NaNbO3 (phase Q) | DD-r2SCANH with spin-orbit coupling | computed energy gap: 4.52 eV [measured: optical gap = 3.52 eV (orthorhombic, powder, diffuse reflectance Tauc plot)]